Formula  Space group  Functional  Remark  Heat of formation [eV atom⁻¹]  expt.
monoclinic ordered Sn$_{0.3125}$Ge$_{0.3125}$Si$_{0.375}$  Cm, No. 8  PBEsol  -  0.1  -
InSbS4  Cmmm  MACE-MPA-0 (machine-learned potential)  -  -0.1  -
Ge2Ga2Se5  P-3m1  LDA  -  -0.3  -
K3V2F9  P-62c  PBE+U  -  -3.2  -
B-niobium(V) oxide  C2/c, No. 15  r2SCAN  doubtful: it includes the strain energy of another functional's geometry  -2.9  Nb2O5 (high-temperature form, P2/m): formation enthalpy = -454 kcal/mol, or -2.812 eV/atom (298 K)
orthorhombic PdCu$_{3}$  Pmmm, No. 47  PET-OMat-S (machine-learned potential)  -  -0.1  -
trigonal ordered In$_{0.5}$Al$_{0.5}$As$_{0.5}$Sb$_{0.5}$  P3m1, No. 156  LDA  -  -0.2  -
monoclinic RhCoCuNi  C2, No. 5  SevenNet-0 (machine-learned potential)  -  0.1  -